DFT results

transition-state theory on optB88-vdW//r2SCAN+rVV10 run on bare W(110) surface, reaction [C2H5O]* + Mo(PhEt)2 → [C2H5O]Mo(PhEt)* + PhEt (Mo(PhEt)2 = bis(ethylbenzene)molybdenum) at a full inhibitor layer of ethanol (bound by EtOH → C2H5O* + ½ H2; 6.7 per nm²), less one molecule per cell,, surface cell area 1.48 nm², p = 10 Pa (remark: not checked against measurements; from a constrained structure, not a true saddle; the reference layer relaxed to a lower form; with estimated vibrations) finished: log k (base 10, k in s⁻¹) for the surface reaction from the adsorbed state at 250 °C = -14.4